Computed values

When an O-vacancy–2F complex near the interface of an orthorhombic Hf0.5Zr0.5O2(100) layer on amorphous SiO2 (5.7 Å into the amorphous SiO2 from interface 1) is calculated with HSE06 (remark: one site in one model; includes a wider rearrangement of the stack; not checked against measurements), the binding energy (positive if bound) relative to 2 separate atoms of interstitial F 5.9 Å into the amorphous SiO2 (Fermi level at the VBM of orthorhombic Hf0.5Zr0.5O2) is 6.53 eV and the binding energy (positive if bound) relative to 2 separate atoms of interstitial F 5.9 Å into the amorphous SiO2 (Fermi level at mid-gap of orthorhombic Hf0.5Zr0.5O2) is 6.53 eV.